Computed values

formula	symmetry	theory	result
CuPt	Pmma	TM	volume 13.3 Å³/atom
CmS₂	P2₁/m	HISS	net moment 0.02 μB/atom